Computed values

formula & symmetry & method & result \\
\hline
AsBaBiO5 & P-1 & r2SCAN & average Bader volume per Ba atom 24.1 Å^3; average Bader volume per Bi atom 22.6 Å^3; average Bader volume per As atom 7.9 Å^3; average Bader volume per O atom 16.7 Å^3 \\
AgTcCl4 (silver technetium chloride) & P-1 & r²SCAN+rVV10 & average Bader volume per Ag atom 19.9 Å^3; average Bader volume per Tc atom 14.5 Å^3; average Bader volume per Cl atom 26.2 Å^3 \\
Br2C3Ca3 & Cmcm & r2SCAN & average Bader volume per Ca atom 13.6 Å^3; average Bader volume per C atom 17.4 Å^3; average Bader volume per Br atom 33.1 Å^3 \\
Cs2Bi3 intermetallic & Fmmm & r²SCAN+rVV10 & average Bader volume per Cs atom 42.6 Å^3; average Bader volume per Bi atom 48.7 Å^3 \\
YAuPb intermetallic & F-43m & r2SCAN & average Bader volume per Y atom 16.9 Å^3; average Bader volume per Au atom 29.6 Å^3; average Bader volume per Pb atom 32.0 Å^3 \\
RbKAuAs (rubidium potassium gold arsenide) & Ama2 & r²SCAN+rVV10 & average Bader volume per Rb atom 28.1 Å^3; average Bader volume per K atom 23.1 Å^3; average Bader volume per Au atom 32.7 Å^3; average Bader volume per As atom 37.3 Å^3 \\
NiInS2 (nickel indium sulfide) & Cc & r2SCAN & average Bader volume per Ni atom 13.6 Å^3; average Bader volume per In atom 19.2 Å^3; average Bader volume per S atom 24.8 Å^3 \\
SrAu4Al2 intermetallic & I4/mmm & r2SCAN & average Bader volume per Sr atom 16.2 Å^3; average Bader volume per Au atom 24.1 Å^3; average Bader volume per Al atom 10.3 Å^3 \\